First-principles data

regular Si-Si bond with added 2 F near the interface of SiO2 on relaxed Si0.25Ge0.75(001), located in Si<sub>0.25</sub>Ge<sub>0.75</sub>, interface 2 at a distance of 0.7 Å / r²SCAN (remark: one site in one model; not checked against measurements) / binding energy (positive if bound) relative to 2 separate atoms of interstitial F 8.6 Å into the Si0.25Ge0.75 (Fermi level at the VBM of Si0.25Ge0.75): 4.22 eV / binding energy (positive if bound) relative to 2 separate atoms of interstitial F 8.6 Å into the Si0.25Ge0.75 (Fermi level at mid-gap of Si0.25Ge0.75): 3.75 eV / binding energy (positive if bound) relative to 2 separate atoms of interstitial F 8.6 Å into the Si0.25Ge0.75 (Fermi level at the CBM of Si0.25Ge0.75): 3.27 eV